1. La6AsP2S3 (C2/m): r2SCAN+rVV10 unscreened plasma energy of free electrons 4.09 eV, least unscreened plasma energy over polarisations 3.96 eV, lowest plasmon 1.55 eV, width of clear window above plasmon 0.50 eV, sunlight absorbed by an opaque piece 56 %, daylight through a 10 nm film 71 %
2. LaAcTh2As4 (lanthanum actinium thorium arsenide) (P2/m): r2SCAN+rVV10 unscreened plasma energy of free electrons 4.18 eV, least unscreened plasma energy over polarisations 4.10 eV, lowest plasmon 1.30 eV, width of clear window above plasmon 0.34 eV, sunlight absorbed by an opaque piece 60 %, daylight through a 10 nm film 52 %
3. La2WN3 (Immm): r2SCAN unscreened plasma energy of free electrons 3.61 eV, least unscreened plasma energy over polarisations 2.19 eV, lowest plasmon 1.33 eV, width of clear window above plasmon 0.00 eV, sunlight absorbed by an opaque piece 59 %, daylight through a 10 nm film 45 %
4. Sr-Mg-In-Ga compound Sr2MgIn4Ga3 (P-4m2): r2SCAN unscreened plasma energy of free electrons 4.08 eV, least unscreened plasma energy over polarisations 2.24 eV, lowest plasmon 11.60 eV, plasmonic quality −ε1/ε2 at 633 nm 0.10, sunlight absorbed by an opaque piece 39 %, daylight through a 10 nm film 16 %
5. Y2Ni3Ge (yttrium nickel germanide) (P63/mmc): r2SCAN unscreened plasma energy of free electrons 2.94 eV, least unscreened plasma energy over polarisations 2.40 eV, lowest plasmon 15.51 eV, sunlight absorbed by an opaque piece 42 %, daylight through a 10 nm film 22 %, width of hyperbolic range 0.00 eV
6. Ni-Pd-Cu-Al compound NiPdCuAl (F-43m): r2SCAN unscreened plasma energy of free electrons 6.66 eV, lowest plasmon 16.25 eV, plasmonic quality −ε1/ε2 at 633 nm 0.31, sunlight absorbed by an opaque piece 34 %, daylight through a 10 nm film 30 %, mean interband ε2 from 800 to 2500 nm 18
7. Sr-Ir-Al compound SrIrAl11 (C2/m): r2SCAN unscreened plasma energy of free electrons 5.65 eV, least unscreened plasma energy over polarisations 4.29 eV, lowest plasmon 15.59 eV, plasmonic quality −ε1/ε2 at 633 nm 0.56, sunlight absorbed by an opaque piece 25 %, daylight through a 10 nm film 13 %
8. Cr-Fe-Ni compound CrFe2Ni9 (P4/mmm): r2SCAN unscreened plasma energy of free electrons 4.12 eV, least unscreened plasma energy over polarisations 3.83 eV, lowest plasmon 11.49 eV, plasmonic quality −ε1/ε2 at 633 nm 0.36, sunlight absorbed by an opaque piece 33 %, daylight through a 10 nm film 14 %
9. Y-Zn-Ga compound YZnGa (P63/mmc): r2SCAN unscreened plasma energy of free electrons 3.89 eV, least unscreened plasma energy over polarisations 2.75 eV, lowest plasmon 13.83 eV, plasmonic quality −ε1/ε2 at 633 nm 0.37, sunlight absorbed by an opaque piece 44 %, daylight through a 10 nm film 39 %
10. YSc3Al8 (P3m1): r2SCAN unscreened plasma energy of free electrons 3.91 eV, least unscreened plasma energy over polarisations 3.81 eV, lowest plasmon 14.88 eV, sunlight absorbed by an opaque piece 40 %, daylight through a 10 nm film 18 %, width of hyperbolic range 0.00 eV
11. Fe-Pt-Ag compound Fe4Pt5Ag (P4/mmm): r2SCAN unscreened plasma energy of free electrons 6.43 eV, least unscreened plasma energy over polarisations 5.12 eV, lowest plasmon 22.57 eV, plasmonic quality −ε1/ε2 at 633 nm 0.03, sunlight absorbed by an opaque piece 36 %, daylight through a 10 nm film 17 %
12. Ta-Nb compound Ta3Nb5 (P4/mmm): r2SCAN unscreened plasma energy of free electrons 8.34 eV, least unscreened plasma energy over polarisations 8.09 eV, lowest plasmon 13.62 eV, plasmonic quality −ε1/ε2 at 633 nm 0.17, sunlight absorbed by an opaque piece 31 %, daylight through a 10 nm film 30 %
13. Ca-Al compound Ca3Al11 (Immm): r2SCAN unscreened plasma energy of free electrons 4.61 eV, least unscreened plasma energy over polarisations 3.91 eV, lowest plasmon 13.75 eV, plasmonic quality −ε1/ε2 at 633 nm 0.10, sunlight absorbed by an opaque piece 32 %, daylight through a 10 nm film 13 %
14. Y-Ni-Cu-In compound YNiCuIn (F-43m): r2SCAN unscreened plasma energy of free electrons 4.79 eV, lowest plasmon 13.14 eV, plasmonic quality −ε1/ε2 at 633 nm 0.68, sunlight absorbed by an opaque piece 38 %, daylight through a 10 nm film 42 %, mean interband ε2 from 800 to 2500 nm 35
15. Ba-Ni-Ir-Cu compound BaNiIrCu (R3m): r2SCAN unscreened plasma energy of free electrons 3.04 eV, least unscreened plasma energy over polarisations 1.56 eV, lowest plasmon 9.22 eV, sunlight absorbed by an opaque piece 48 %, daylight through a 10 nm film 24 %, width of hyperbolic range 0.00 eV
16. Y2Pt8B (yttrium platinum boride) (Amm2): r2SCAN unscreened plasma energy of free electrons 3.86 eV, least unscreened plasma energy over polarisations 2.87 eV, lowest plasmon 13.14 eV, plasmonic quality −ε1/ε2 at 633 nm 0.33, sunlight absorbed by an opaque piece 36 %, daylight through a 10 nm film 20 %
17. Ca-Sc-Ti-Pt compound CaScTiPt2 (I-4m2): r2SCAN unscreened plasma energy of free electrons 2.91 eV, lowest plasmon 11.71 eV, sunlight absorbed by an opaque piece 51 %, daylight through a 10 nm film 34 %, width of hyperbolic range 0.00 eV, mean interband ε2 from 800 to 2500 nm 27
18. Rh2B (rhodium boride) (Pnma): r2SCAN unscreened plasma energy of free electrons 3.28 eV, least unscreened plasma energy over polarisations 2.96 eV, plasmonic quality −ε1/ε2 at 633 nm 0.24, sunlight absorbed by an opaque piece 36 %, daylight through a 10 nm film 18 %, mean interband ε2 from 800 to 2500 nm 56
19. WFeB2 (tungsten iron boride) (Amm2): r2SCAN unscreened plasma energy of free electrons 4.81 eV, least unscreened plasma energy over polarisations 4.36 eV, sunlight absorbed by an opaque piece 42 %, daylight through a 10 nm film 21 %, width of hyperbolic range 0.00 eV, mean interband ε2 from 800 to 2500 nm 33
20. Yb-In compound YbIn2 (P63/mmc): r2SCAN unscreened plasma energy of free electrons 2.47 eV, least unscreened plasma energy over polarisations 1.71 eV, lowest plasmon 11.70 eV, sunlight absorbed by an opaque piece 43 %, daylight through a 10 nm film 11 %, width of hyperbolic range 0.00 eV
21. In-Ga-Sn compound In6GaSn (P-1): r2SCAN unscreened plasma energy of free electrons 8.87 eV, least unscreened plasma energy over polarisations 8.35 eV, lowest plasmon 11.66 eV, plasmonic quality −ε1/ε2 at 633 nm 1.3, sunlight absorbed by an opaque piece 14 %, daylight through a 10 nm film 12 %
22. Nb-Fe-Au compound Nb2FeAu (P4/mmm): r2SCAN unscreened plasma energy of free electrons 4.51 eV, lowest plasmon 12.75 eV, plasmonic quality −ε1/ε2 at 633 nm 0.22, sunlight absorbed by an opaque piece 34 %, daylight through a 10 nm film 20 %, mean interband ε2 from 800 to 2500 nm 63
23. Ru4Rh3Pt2 (C2/m): r2SCAN unscreened plasma energy of free electrons 6.07 eV, least unscreened plasma energy over polarisations 5.95 eV, lowest plasmon 9.30 eV, plasmonic quality −ε1/ε2 at 633 nm 0.86, sunlight absorbed by an opaque piece 19 %, daylight through a 10 nm film 8 %
24. Mg-Rh-Pd compound Mg5RhPd6 (Immm): r2SCAN unscreened plasma energy of free electrons 3.90 eV, least unscreened plasma energy over polarisations 3.50 eV, plasmonic quality −ε1/ε2 at 633 nm 0.53, sunlight absorbed by an opaque piece 34 %, daylight through a 10 nm film 25 %, width of hyperbolic range 0.00 eV